DFT results

ruthenium (Ru) (P6_3/mmc), (0001) cleavage with F occupying interstitial sites on the fracture plane, 3.95 F per nm² or 1 per 4 primitive cells of the plane, neutral cell, cut between atomic planes 2.13 Å apart | r²SCAN (remark: not checked against measurements) | change in relaxed work of separation per F atom (bulk-to-surface segregation energy, negative if embrittling) -5.88 eV | relative change in relaxed work of separation with respect to the pure crystal -64.8 % | energy per unit cross-sectional area to cleave into two relaxed surfaces 2.02 J/m2
copper (Cu) (Fm-3m), (111) cleavage with F occupying interstitial sites on the fracture plane, 4.52 F per nm² or 1 per 4 primitive cells of the plane, neutral cell, cut between atomic planes 2.06 Å apart | PBEsol on rescaled r2SCAN geometries (remark: not checked against measurements) | change in relaxed work of separation per F atom (bulk-to-surface segregation energy, negative if embrittling) -3.36 eV | relative change in relaxed work of separation with respect to the pure crystal -74.5 % | energy per unit cross-sectional area to cleave into two relaxed surfaces 0.840 J/m2